Simulation summary

r2SCAN gives Cd$_{2}$PCl$_{2}$ (space group P2$_{1}$/c) an electron mass 4° off the [10$\bar{1}$] direction of 0.38 m₀, an electron mass 3° off the [101] direction of 0.81 m₀ and an electron effective mass along the b axis of 0.89 m₀.

r2SCAN gives TaNb$_{6}$Rh$_{2}$ (space group C2/m) an average atomic basin volume of tantalum from Bader analysis of 16.2 Å3, an average atomic basin volume of niobium from Bader analysis of 16.2 Å3 and an average atomic basin volume of rhodium from Bader analysis of 20.0 Å3.

r2SCAN predicts that Ni12Pt3Zn (space group P4/mmm) has a net spin moment of 0.60 Bohr magnetons per atom.

r2SCAN gives AgZnGa (space group C2/m) an electric field gradient (EFG) V$_{zz}$ at silver nuclei of -4.50 ×10²¹ V/m², a quadrupole asymmetry parameter for silver of 0.59, an electric field gradient (EFG) V$_{zz}$ at zinc nuclei of 1.29 ×10²¹ V/m², a quadrupole asymmetry parameter for zinc of 0.97, a magnitude of the Zn quadrupole coupling constant of 3.80 MHz and a highest Zn NQR frequency of 1.01 MHz.